DFT results

At the DFT-PBEsol level, the band of the antisymmetric Si-O stretch of O bonded to two Si (one mode per cell) at the reacting site after the step O-H* + SiH3(NiPr2) → O-SiH3* + HNiPr2 on α-cristobalite SiO2(101) with 4.9 single silanols per nm² (1.6 nm² cell) (remark: not checked against measurements; another conformer than in r2SCAN+rVV10; the product may have lower forms; rough, from few k-points) shows an infrared intensity (per cell, summed over both in-plane directions) of 91 km/mol.